Q: What does r2SCAN+rVV10 give for MgHg3S4 in P-43m?
A: The energy of the next band above the CBM at the same k-point, relative to the CBM is 2.56 eV, the minimum energy spacing between the highest and second-highest valence bands near the band edge is 0.00 eV, the hole effective mass in the lightest direction is 0.93 m_0, the highest hole effective mass in any crystal direction is 0.93 m_0, the abs(E_v↑ − E_v↓) is 0.00 eV and the VB1–VB2 splitting at the VBM is 0.00 eV.

Q: What does r2SCAN give for Bi4MgO9 in P2/c?
A: The energy of the next band above the CBM at the same k-point, relative to the CBM is 1.07 eV, the minimum energy spacing between the highest and second-highest valence bands near the band edge is 0.00 eV, the hole effective mass in the lightest direction is 1.82 m_0, the highest hole effective mass in any crystal direction is 9.55 m_0, the abs(E_v↑ − E_v↓) is 0.00 eV and the VB1–VB2 splitting at the VBM is 0.10 eV.

Q: What does r2SCAN give for GaP?
A: The energy of the next band above the CBM at the same k-point, relative to the CBM is 0.58 eV, the minimum energy spacing between the highest and second-highest valence bands near the band edge is 0.00 eV, the hole effective mass in the lightest direction is 0.40 m_0, the highest hole effective mass in any crystal direction is 0.40 m_0, the abs(E_v↑ − E_v↓) is 0.00 eV and the VB1–VB2 splitting at the VBM is 0.00 eV.
Measurements on it find a hole mass of 0.5 m_e (zincblende, 300 K).

Task: estimate the r2SCAN+rVV10 result for Li2HgSnSe4 in I-42m.
Answer: energy of the next band above the CBM at the same k-point, relative to the CBM 2.07 eV, minimum energy spacing between the highest and second-highest valence bands near the band edge 0.00 eV, hole effective mass in the lightest direction 0.78 m_0, highest hole effective mass in any crystal direction 0.97 m_0, abs(E_v↑ − E_v↓) 0.00 eV and VB1–VB2 splitting at the VBM 0.00 eV